Calculated properties

compound & space group & case & functional & result \\
\hline
monoclinic BaPb2WO6 & P21/m & - & r²SCAN & density 6.95 g/cm3; energy above the lowest-energy combination of other phases 87 meV atom⁻¹; cohesive energy Ec 5.41 eV atom⁻¹ \\
orthorhombic Ca2MgP2 & Pmc21 & - & HSE & calculated minimum direct energy gap 1.99 eV \\
tetragonal Cs4Ba2As2Te & I4/mmm & - & GGA-PBE & density 3.92 g/cm3; energy above the lowest-energy combination of other phases 18 meV atom⁻¹; cohesive energy Ec 2.51 eV atom⁻¹ \\
tetragonal Zn2FeO3 & I-4m2 & start: HSE06 & spin-polarised G0W0@HSE06 (with PBEsol+U's spin-orbit coupling added) & HSE06+G0W0 band gap with spin-orbit coupling 1.46 eV; splitting between majority- and minority-spin CBMs (HSE06-based G0W0, SOC included) 0.00 eV; offset of the lowest unoccupied d level above the conduction band edge from HSE06-based G₀W₀ including spin-orbit coupling 3.19 eV \\
KAgS & P63/mmc & - & r²SCAN & E_f -0.80 eV atom⁻¹ \\
Ra2YTaO6 & Fm-3m & - & r2SCANh & net spin moment 0.00 μ_B/atom \\
triclinic SrAcVTcO6 & P-1 & - & r²SCAN & calculated Eg 0.27 eV \\
orthorhombic KAuCO3 & Cmmm & - & HSE06+D3 & volume 14.7 Å3/atom \\
tetragonal ordered K0.5Na0.5F & P4/nmm & - & r2SCAN0 & calculated Eg 8.86 eV \\
YHfO3F & Fd-3m & - & r2SCANh & net spin moment 0.00 μ_B/atom \\
monoclinic Li5Zn4Pb & C2 & - & r²SCAN & net spin moment 0.00 μ_B/atom \\
monoclinic Mn3S4 & C2/m & - & r²SCAN & largest atomic magnetic moment 4.13 μB; magnetization 0.00 T; absolute value of the spin polarization at EF 0.0 %; energy change from FM to the most stable non-FM ordering -20 meV per magnetic atom \\
tetragonal Mn4Sb2Te & I-4m2 & - & r2SCAN+rVV10 & net spin moment 0.00 μ_B/atom \\
tetragonal LaMnRuGe2 & P4/nmm & - & r²SCAN & largest atomic magnetic moment 3.82 μB; magnetization 0.00 T; absolute value of the spin polarization at EF 0.0 %; energy change from FM to the most stable non-FM ordering -213 meV per magnetic atom \\
tetragonal ScCoC2 & P4/nmm & - & GGA-PBE & E_f -0.33 eV atom⁻¹ \\
tetragonal TlVF6 & P42/mcm & - & HSE06, on r2SCAN's cells & HSE06 band gap pressure coefficient -345 meV per GPa; HSE06 hydrostatic gap deformation potential ∂Eg/∂ln V 7.19 eV \\